Computed values

short-circuited Mo(110)/HfO2(001)/Mo(110) capacitor with a polar Pca2_1 film, 8 cation planes thick, bcc Mo strained to fit the film, abrupt single-domain model, polarization counted from cubic fluorite, with 1 O removed for each outermost cation at its top interface, polarized away from the top interface, at the interface that the polarization points away from by r²SCAN+rVV10 (remark: not checked against measurements) => areal density of contacts between hafnium in the film and molybdenum in the electrode 28.0 per nm², shortest distance from a film hafnium atom to an electrode molybdenum atom 2.73 angstrom, mean separation of film Hf and electrode Mo atoms in contact across the interface 3.26 angstrom